Computed values

| formula | symmetry | case | functional | volume [Å^3/atom] |
|---|---|---|---|---|
| Cd2Zn4SeS5 | P1 | uniaxially strained by +1% along [001] | PBEsol+D3 | 21 |